{"compound": "aqueous oxidation of the Si-H bond of SiH(SiH3)2-H (a cluster model of silicon) by H2O2 with HF", "system": "1 mol dm⁻³ preassociated etchant, 3 further water molecules treated explicitly, oxidation in one elementary step", "method": "r²SCAN-D4/SMD//B3LYP-D4", "remark": "this method missed its lab check", "ΔG‡ vs separated reactants (Si–O and H–O formation, Si–H and O–O cleavage, transfer of 4 H, 25 °C) [kJ/mol]": 103.6}
{"compound": "Mo-O hydrolysis step in acidic wet etching of MoO3 (modeled by the MoO2(OH)-OMoO2OH cluster) with aqueous H3O⁺", "system": "1 M etchant, no further explicit water, hydrolysis", "method": "LC-ωPBE-D3(BJ)/SMD//B3LYP-D4", "remark": "this method missed its lab check; in ωB97M-V/SMD it lies below a neighboring minimum, so is no barrier from that side; includes the metal's uptake of water; the metal may hold too few waters; with so few waters the separated reactants lie too high, so the etchant seems too reactive; forms with a further bridge, which can be much lower, were left out", "ΔG‡ (Mo–O cleavage, 25 °C, vs. separated reactants) [kJ/mol]": 39.4}
{"compound": "W-O hydrolysis step in acidic wet etching of WO3 (modeled by the WO2(OH)-OWO2OH cluster) with aqueous H3O⁺", "system": "1 M etchant, no further explicit water, hydrolysis", "method": "ωB97M-V/SMD//B3LYP-D4", "remark": "this method missed its lab check; in ωB97M-V/SMD it lies below a neighboring minimum, so is no barrier from that side; includes the metal's uptake of water; the metal may hold too few waters; with so few waters the separated reactants lie too high, so the etchant seems too reactive; forms with a further bridge, which can be much lower, were left out", "ΔG‡ (W–O cleavage, 25 °C, vs. separated reactants) [kJ/mol]": 18.0}